First-principles data

With GGA-PBE, we obtain for alpha-Ti (P6_3/mmc, hexagonal) (at 4 gigapascals) a DOS near EF (about ±0.2 eV) of 1.057 states/eV per atom and an average Fermi velocity of 2.776 10⁵ m/s.